DFT results

Co2Cu (space group #164) (-2% biaxial strain parallel to (0001)) was studied in MEAM (force field), where its E_strain equals 9.853 meV/atom and its average in-plane stress (σxx + σyy)/2 (tensile > 0) equals -7.250 GPa.